First-principles data

Formula	Symmetry	System	Functional	Remark	Result
tetragonal Ba₂HFI₂	P4̄m2	-0.8% [110] uniaxial strain	LDA	-	E(ε) − E(0) 0.370 meV per atom; uniaxial normal stress (compression negative) -0.490 GPa
wurtzite zinc(II) oxide	-	under +3% shear between [11̄00] and [112̄0]	PET-OMat-S (machine-learned potential)	-	E(ε) − E(0) 1.473 meV per atom; shear stress 1.262 GPa
monoclinic zirconium molybdate	C2/c	-2% [100] uniaxial strain	PET-MAD-S 1.6 (machine-learned potential)	-	E(ε) − E(0) 1.426 meV per atom; uniaxial normal stress (compression negative) -1.605 GPa
CdPb2S3	Immm	-0.8% biaxial strain in the (001) plane	WC	-	E(ε) − E(0) 1.173 meV per atom; mean biaxial stress (tension positive) -0.985 GPa
monoclinic Mg₂CdHgZn₂Te₆	P2	+2.4% biaxial strain in (001), no Poisson relaxation	PET-OMat-S (machine-learned potential)	-	E(ε) − E(0) 10.16 meV per atom; mean biaxial stress (tension positive) 2.142 GPa
orthorhombic Na₃HF₂	Immm	+1.6% [001] uniaxial strain	r2SCAN	-	E(ε) − E(0) 0.678 meV per atom; uniaxial normal stress (compression negative) 1.076 GPa
wurtzite cadmium telluride	-	+1.5% equibiaxial strain in (112̄0)	MS1	-	E(ε) − E(0) 2.761 meV per atom; mean biaxial stress (tension positive) 0.968 GPa
CuAu-ordered InGaP2	P-4m2	-1% uniaxial strain along [001]	MACE-MPA-0 (machine-learned potential)	-	E(ε) − E(0) 0.514 meV per atom; uniaxial normal stress (compression negative) -0.694 GPa
tetragonal LiLa₂AuO₂Se₂	P4̄m2	+1.6% equibiaxial strain in (001)	r2SCAN+D3(BJ)-ATM	-	E(ε) − E(0) 4.056 meV per atom; mean biaxial stress (tension positive) 2.076 GPa
rhombohedral Ba₂La₄SO₇	R3m	+4.5% equibiaxial strain in (0001)	PET-OMAD-S+D3(BJ) (machine-learned potential)	-	E(ε) − E(0) 20.50 meV per atom; mean biaxial stress (tension positive) 3.494 GPa
Ca2SnSe2S	Imm2	+1.5% biaxial strain in the (001) plane	LDA	-	E(ε) − E(0) 3.903 meV per atom; mean biaxial stress (tension positive) 1.675 GPa
tetragonal BeHg₂Zn₂Se₅	I4̄m2	+2.4% [100] uniaxial strain	PBEsol	-	E(ε) − E(0) 2.639 meV per atom; uniaxial normal stress (compression negative) 1.494 GPa
tetragonal TiCoAl	I4mm	-1.5% [001] uniaxial strain	EAM (force field)	doubtful: it relaxed to a cell whose proportions differ from the given one's by over 8%	E(ε) − E(0) 0.481 meV per atom; uniaxial normal stress (compression negative) -0.686 GPa
GeSi5	I-4m2	-2% uniaxial strain along [110]	Tersoff (force field)	-	E(ε) − E(0) 2.469 meV per atom; uniaxial normal stress (compression negative) -1.900 GPa
trigonal TlSbTeO₆	P312	-2% equibiaxial strain in (0001)	MACE-MPA-0 (machine-learned potential)	-	E(ε) − E(0) 9.833 meV per atom; mean biaxial stress (tension positive) -4.635 GPa
Be	P63/mmc	+3.6% shear strain between [0001] and [11-20]	CHGNet 0.3.0 (machine-learned potential)	-	E(ε) − E(0) 0.805 meV per atom; shear stress 0.820 GPa
tetragonal zircon BiVO4	I41/amd	-1.6% biaxial strain in the (001) plane	LDA	-	E(ε) − E(0) 4.815 meV per atom; mean biaxial stress (tension positive) -3.543 GPa
trigonal In₅AlAs₃Bi₃	P3m1	-2% [112̄0] uniaxial strain	PBEsol	-	E(ε) − E(0) 1.999 meV per atom; uniaxial normal stress (compression negative) -0.957 GPa
tetragonal Ni₇Al	I4/mmm	-0.75% equibiaxial strain in (100)	HSE06	doubtful	E(ε) − E(0) -0.528 meV per atom; mean biaxial stress (tension positive) -2.526 GPa
Cd2Ge2AsP3	C2	+2% uniaxial strain along [100]	PBEsol	-	E(ε) − E(0) 2.150 meV per atom; uniaxial normal stress (compression negative) 1.529 GPa
orthorhombic MnGa	Cmcm	under +3.6% shear between [100] and [010]	PET-OMat-S (machine-learned potential)	-	E(ε) − E(0) 0.016 meV per atom; shear stress 0.161 GPa
trigonal Hg₂Mg₄SeTe₅	P3m1	-1.6% [112̄0] uniaxial strain	PBEsol	-	E(ε) − E(0) 0.807 meV per atom; uniaxial normal stress (compression negative) -0.514 GPa
rhombohedral potassium niobium oxide	-	-1.5% [11̄00] uniaxial strain	r2SCAN	-	E(ε) − E(0) 1.301 meV per atom; uniaxial normal stress (compression negative) -2.630 GPa
monoclinic In₂GaAlAs₃P	Cm	-2% equibiaxial strain in (001)	PBEsol	-	E(ε) − E(0) 7.151 meV per atom; mean biaxial stress (tension positive) -2.367 GPa
trigonal Cd₃Se₂Te	P3m1	+3% equibiaxial strain in (0001)	rSCAN	-	E(ε) − E(0) 12.45 meV per atom; mean biaxial stress (tension positive) 2.194 GPa
triclinic AgAuBr₂Cl₂	P1̄	-3% equibiaxial strain in (001)	r2SCAN+D3(BJ)	-	E(ε) − E(0) 3.280 meV per atom; mean biaxial stress (tension positive) -0.724 GPa
monoclinic PbCO₂Cl	C2/m	+2% biaxial strain in (010), no Poisson relaxation	vdW-DF-C09	-	E(ε) − E(0) 4.779 meV per atom; mean biaxial stress (tension positive) 2.184 GPa
tetragonal LiAgAl₂Se₄	I4̄2m	under +3.6% shear between [110] and [001]	PET-OMAD-S (machine-learned potential)	-	E(ε) − E(0) 1.772 meV per atom; shear stress 0.690 GPa
Ge2Si	Imm2	-4.5% uniaxial strain along [001]	PBEsol	-	E(ε) − E(0) 13.64 meV per atom; uniaxial normal stress (compression negative) -4.232 GPa
hexagonal La₂Ni₃Ge	P6̄m2	-1% equibiaxial strain in (0001)	MACE-MPA-0 (machine-learned potential)	-	E(ε) − E(0) 1.717 meV per atom; mean biaxial stress (tension positive) -1.375 GPa
NiSn4	I4/mmm	+2.4% biaxial strain in the (001) plane, other dimensions held	MACE-MPA-0 (machine-learned potential)	-	E(ε) − E(0) 12.39 meV per atom; mean biaxial stress (tension positive) 3.214 GPa
tetragonal Sc₃Co₂Ga	P4/mmm	-2.4% [001] uniaxial strain	r2SCAN	doubtful	E(ε) − E(0) 3.910 meV per atom